Simulation summary

Within rVV10, a neutral vacant arsenic site (VAs) in AsP (P3m1) (36-atom supercell) is found to have a density of states N(E) averaged over approximately E_F ± 0.4 eV of 0.222 states/eV per atom.
A hafnium-on-zirconium substitution (HfZr) (next to 12 Zn and 4 Zr) in ScZr₃Zn₈ (P3m1) (on 1 of 9 sublattice sites) was studied in DFT (PBEsol), where its density of states N(E) averaged over approximately E_F ± 0.4 eV equals 0.933 states/eV per atom.
A neutral vacant iridium site (Va_{Ir}) (next to 10 Ir and 2 V) in VIr₈ (I4/mmm) (27-atom supercell) was studied in r2SCAN meta-GGA, where its density of states N(E) averaged over approximately E_F ± 0.4 eV equals 0.921 states/eV per atom.
Nb₃Mo (P4/mmm) was studied in SOGGA, where its density of states N(E) averaged over approximately E_F ± 0.4 eV equals 1.087 states/eV per atom.
CaRh₂Al₂ (P4/nmm) was studied in SCAN, where its density of states N(E) averaged over approximately E_F ± 0.4 eV equals 0.358 states/eV per atom.
Within HISS, NbNiAs (Pnma) is found to have a density of states N(E) averaged over approximately E_F ± 0.4 eV of 0.208 states/eV per atom.
Within r2SCAN meta-GGA, FeCo₃ (Pm3̄m) is found to have a density of states N(E) averaged over approximately E_F ± 0.4 eV of 0.704 states/eV per atom, a spin polarization around the Fermi energy of -65.63 % and a largest local spin magnetic moment μ_spin of 2.870 μ_B.
Within DFT (PBEsol), NbRh₅Si (P4/mmm) is found to have a density of states N(E) averaged over approximately E_F ± 0.4 eV of 0.726 states/eV per atom.
A gallium-on-gold substitution (GaAu) in AuAg₂ (Fddd) (on 1 of 8 sublattice sites) was studied in rev-vdW-DF2, where its density of states N(E) averaged over approximately E_F ± 0.4 eV equals 0.279 states/eV per atom.
Within DFT (PBEsol), a zirconium-on-titanium substitution (ZrTi) in TiPdGe (P31m) (on 1 of 9 sublattice sites) is found to have a density of states N(E) averaged over approximately E_F ± 0.4 eV of 0.625 states/eV per atom.
Ni₃Pd₅Se₈ (C2/m) was studied in vdW-DF-cx, where its density of states N(E) averaged over approximately E_F ± 0.4 eV equals 0.633 states/eV per atom.
Within r2SCAN meta-GGA, an indium-on-tin substitution (InSn) in SrCaNi₄Sn₂ (P6̄m2) (on 1 of 8 sublattice sites) is found to have a density of states N(E) averaged over approximately E_F ± 0.4 eV of 0.628 states/eV per atom.